V2MoMn (Fm-3m) by PET-OMat-S (machine-learned potential) => energy of formation -0.2 eV/atom
SrCaZn2Si2 (P-3m1) by PET-OMat-S (machine-learned potential) => energy of formation -0.4 eV/atom
Co4Ni6CuRu (I4/mmm) by MS0 (remark: doubtful: it includes the strain energy of another functional's geometry) => energy of formation 0.0 eV/atom
Hf5TiNbN7 (R3m) by PET-MAD-S 1.6 (machine-learned potential) => energy of formation -1.8 eV/atom
Y4Hf3O12 (P-1) by DFT (PBEsol) => energy of formation -3.7 eV/atom
Li2ThBr6 (P-31m) by rVV10 => energy of formation -1.9 eV/atom
SrSnS2 (Cm) by MS2 (remark: doubtful: it includes the strain energy of another functional's geometry) => energy of formation -1.4 eV/atom
La2PtSe (R-3m) by HSE06 hybrid DFT (remark: doubtful: it includes the strain energy of another functional's geometry) => energy of formation -1.7 eV/atom
Zr4InC2S (P-6m2) by MS-PBEl (remark: doubtful: it includes the strain energy of another functional's geometry) => energy of formation -1.1 eV/atom
Y4NiPd2PtAs4 (Pm) by r2SCAN meta-GGA => energy of formation -1.3 eV/atom
LaPtSiGe (Amm2) by DFT (PBEsol) => energy of formation -1.0 eV/atom
Ag9Cu (P4/mmm) by DFT (PBEsol) => energy of formation 0.0 eV/atom
PbN3Br (P21/m) by DFT-LDA (remark: doubtful: it includes the strain energy of another functional's geometry) => energy of formation -0.2 eV/atom
TaNb3C2 (Pmn2_1) by r2SCAN+rVV10 => energy of formation -0.7 eV/atom
Ni5Cu2Au2 (Immm) by r2SCAN meta-GGA (remark: doubtful: it includes the strain energy of another functional's geometry) => energy of formation 0.1 eV/atom
CaYSn2 (P4/mmm) by DFT (PBEsol) => energy of formation -0.7 eV/atom
Ag8Au2Sn2Bi3Sb (Fmm2) by r2SCAN meta-GGA => energy of formation 0.1 eV/atom
D019 WIr3 (P6_3/mmc) by MACE-MPA-0 (machine-learned potential) => energy of formation -0.3 eV/atom
PtZn7Ag (Fmm2) by DFT-LDA (remark: doubtful: it includes the strain energy of another functional's geometry) => energy of formation -0.1 eV/atom
Cs2LiAgBr2Cl2 (Pmm2) by DFT (PBEsol) => energy of formation -1.5 eV/atom
In4GaAs4Sb (Cm) by DFT-LDA (remark: doubtful: it includes the strain energy of another functional's geometry) => energy of formation -0.2 eV/atom
InAlBSb3 (Imm2) by r2SCAN+D3(BJ) => energy of formation 0.2 eV/atom
MnFe4 (Fmmm) by MACE-MPA-0 (machine-learned potential) => energy of formation 0.0 eV/atom
Ag2CdSnTe3Se (Cm) by HSE06 hybrid DFT => energy of formation -0.4 eV/atom
BaSrPd2P2 (P-3m1) by HSE06 hybrid DFT (remark: doubtful: it includes the strain energy of another functional's geometry) => energy of formation -1.1 eV/atom
HfVCo2Si2 (Pmn2_1) by DFT (PBEsol) => energy of formation -0.8 eV/atom
HfZr5S2Se10 (P1) by r2SCAN+D3(BJ) => energy of formation -1.6 eV/atom
Pt5Al (P4/mmm) by LDA+SOC (remark: doubtful: it includes the strain energy of another functional's geometry) => energy of formation -0.4 eV/atom
Hf6In2S (Fm-3m) by DFT (PBEsol) => energy of formation -0.5 eV/atom
TiNi5 (F-43m) by HSE06 hybrid DFT => energy of formation -0.1 eV/atom
EuCa2SnPb3 (C2/c) by MACE-MPA-0 (machine-learned potential) => energy of formation -0.4 eV/atom
Cs4RbCuSb2 (R-3m) by PET-OMat-S (machine-learned potential) => energy of formation -0.3 eV/atom